First-principles data

Crystal & System & Theory & Remark & Thermodynamic transition level ε(0/-1) referenced to the valence band maximum of monoclinic HfO2 [eV] \\
\hline
oxygen vacancy with an added fluorine atom near the interface of monoclinic HfO2(001) deposited on amorphous SiO2 & 0.8 Å inside the m-HfO2 layer, measured from interface 2 & TASK & one site in one model; includes a wider rearrangement of the stack; the same calculation in HSE06 missed its lab check & 5.05 \\